AlZnAgSc in F-43m, No. 216, (001) in-plane biaxial strain of +2%
functional: MACE-MPA-0 (machine-learned potential)
V/N: 17.4 Å³/atom

Ti2Sc2O7 in C2/m, No. 12
functional: SevenNet-0+D3(BJ) (machine-learned potential)
enthalpy of formation: -3.35 eV per atom

Cd2MgSe3 in P-3m1, No. 164
functional: DFT (PBEsol)
remark: without LO-TO splitting
maximum zone-center phonon frequency (no LO-TO splitting): 260 cm-1

ordered Hg0.25Cd0.75Te in Amm2, No. 38
functional: DFT (PBEsol)
lowest zone-center optical phonon frequency (negative if imaginary): 21.55 cm-1
directionally averaged lattice thermal conductivity κL at 300 K: 2.277 W/(m·K)
isotropic average of the lattice thermal conductivity tensor at 300 K in the absence of isotopic disorder: 2.293 W/(m·K)